First-principles data

According to DFT (PBE), zinc-blende SnGe (110) (10.8 Å film, hydrogen-capped) has an ionization energy of 4.54 eV.
According to PBE+D3(BJ), the V_{Mo}[0] defect in MoWSe3Te (space group Imm2) (24-atom cell) has a theoretical widest gap near the Fermi level of 0.204 eV and a theoretical gap between filled and empty levels of 0.026 eV.
According to DFT (PBEsol), monoclinic ZrO2 (001) (7.8 Å film) has a surface energy of 1.44 J/m2. In experiments on ZrO2 (monoclinic, P21/c), the mean surface energy is 2.9 J/m² (surface enthalpy, hydrated surface, averaged over facets, calorimetry on nanoparticles).
At the DFT (PBE) level, L12 NiFe3 (space group Pm-3m) shows a net magnetic moment of 1.78 μB/atom.
At the DFT (PBEsol) level, Co2BeO3 (space group Imm2) shows a largest spin moment on one atom of 2.124 μB.
At the rev-vdW-DF2 level, Hg2Cd4SeSTe4 (space group C2) shows a formation energy of -0.41 eV/atom.
According to DFT (PBE), PbSi2Ge3 (space group Imm2) has a volume of 25.3 Å³/atom.
At the DFT (PBE) level, ZnMgSe2 (space group P6_3mc) shows a volume of 25.3 Å³/atom.
At the DFT (LDA) level, a two-dimensional (2D) nanosheet of Sb2S3 (space group R-3m) (2 layers) shows an ionization energy of 5.85 eV.
According to DFT (LDA), Ge4SeS3 (space group R3m) has a hole mass (harmonic mean over directions) of 0.385 m_e.
At the DFT (PBEsol) level, alpha-cristobalite SiO2 (001) (8.8 Å film) shows a mean distance to the nearest neighbour of 1.592 Å, a distance between the film's outermost nuclei of 7.910 Å and a shortest distance between two atoms of 1.524 Å.
At the DFT (r2SCAN) level, InSc4N5 (010) (space group Immm) (6.8 Å film) shows an electron affinity of 2.82 eV.